First-principles data

formula  symmetry  method  remark  energy of mixing from NbCu2 and NbAg2 in the P6/mmm structure [meV/atom]
NbCuAg  P63/mmc  WC  doubtful: it includes the strain energy of another functional's geometry  28.71